1. HfO₂ (space group Pca2₁, no. 29), interstitial H atom, most favourable atomic arrangement for each defect charge: DD-r2SCAN (remark: not checked against measurements) lowest principal value of the elastic dipole (positive if it expands the crystal) (charge -1, Fermi level at the valence band top) -1.0 eV, middle principal value of the elastic dipole (positive if it expands the crystal) (charge -1, Fermi level at the valence band top) 6.7 eV, highest principal value of the elastic dipole (positive if it expands the crystal) (charge -1, Fermi level at the valence band top) 9.6 eV
2. 4H-SiC (space group P63mc), O on C's site next to interstitial F, in its lowest form at each charge: r2SCAN meta-GGA (remark: not checked against measurements) lowest principal value of the elastic dipole (positive if it expands the crystal) (charge 0) 7.1 eV, middle principal value of the elastic dipole (positive if it expands the crystal) (charge 0) 15.7 eV, highest principal value of the elastic dipole (positive if it expands the crystal) (charge 0) 23.7 eV
3. wurtzite AlN (space group P63mc), Zr on Al's site, in its lowest form at each charge: HSE06 hybrid DFT (remark: not checked against measurements) lowest principal value of the elastic dipole (positive if it expands the crystal) (charge 0) 7.6 eV, middle principal value of the elastic dipole (positive if it expands the crystal) (charge 0) 13.8 eV, highest principal value of the elastic dipole (positive if it expands the crystal) (charge 0) 17.2 eV
4. beta-Ga₂O₃ (space group C2/m, no. 12), interstitial Pt atom, minimum-energy geometry along the jump path: DFT (PBEsol) (remark: not checked against measurements) lowest principal value of the elastic dipole (positive if it expands the crystal) (charge 0) 14.7 eV, middle principal value of the elastic dipole (positive if it expands the crystal) (charge 0) 19.9 eV, highest principal value of the elastic dipole (positive if it expands the crystal) (charge 0) 25.9 eV
5. c-Si, interstitial Os atom, most favourable atomic arrangement for each defect charge: DD-r2SCAN lowest principal value of the elastic dipole (positive if it expands the crystal) (charge +1, Fermi level at the valence band top) 0.2 eV, middle principal value of the elastic dipole (positive if it expands the crystal) (charge +1, Fermi level at the valence band top) 0.2 eV, highest principal value of the elastic dipole (positive if it expands the crystal) (charge +1, Fermi level at the valence band top) 2.8 eV
6. α-Al₂O₃ (space group R3̄c, no. 167), complex formed by a C-on-Al substitution and a F-on-O substitution, most favourable atomic arrangement for each defect charge: r2SCAN meta-GGA (remark: the supercell may bias an open shell's anisotropy; not checked against measurements) lowest principal value of the elastic dipole (positive if it expands the crystal) (charge +1, Fermi level at the valence band top) -8.5 eV, middle principal value of the elastic dipole (positive if it expands the crystal) (charge +1, Fermi level at the valence band top) -7.3 eV, highest principal value of the elastic dipole (positive if it expands the crystal) (charge +1, Fermi level at the valence band top) 14.6 eV
7. alpha-quartz SiO2 (space group P3221), Se on O's site, in its lowest form at each charge: r2SCAN meta-GGA (remark: not checked against measurements) lowest principal value of the elastic dipole (positive if it expands the crystal) (charge 0) 3.5 eV, middle principal value of the elastic dipole (positive if it expands the crystal) (charge 0) 5.1 eV, highest principal value of the elastic dipole (positive if it expands the crystal) (charge 0) 13.0 eV